With rev-vdW-DF2, we obtain for Mo-substitutional Ir in freestanding ML 2H-MoS2 (remark: such values missed their lab check) a (0/-) charge transition level above the VBM of 1.39 eV, a (0/-) charge transition level below the CBM of 0.34 eV and an absolute (0/-1) transition level (vacuum level = 0) of -4.77 eV.
Calculations on O_i in hexagonal La2O3 (P-3m1, trigonal) (charge -1, spin 1/2, about C2h symmetry) with PBEsol on HSE06 geometries (remark: this charge is never the stable one) yield a net spin magnetization summed over all La sites of 0.01 electrons and a net spin magnetization summed over all O sites of 1.00 electrons.